We ran LAK on r2SCAN geometries on an O atom (bonded to 2 In and 1 Zn; to 2 In, 1 Ga and 1 Zn without the defect; 1.74 Å from the defect) at interstitial H (charge -1; as a hydroxyl; nearest metals In at 2.5 Å, Ga at 2.6 Å, In at 2.8 Å, In at 2.8 Å and Zn at 2.9 Å) in underdense amorphous InGaZnO4 of density 5.53 g/cm³ (remark: such values missed their lab check; a learned potential made the glass; it may ionize in a larger cell; metals trap two of the electrons, and in HSE06 such forms are almost never as stable as charge +1) and found that its ¹⁷O quadrupolar coupling constant C_Q is 3.10 MHz.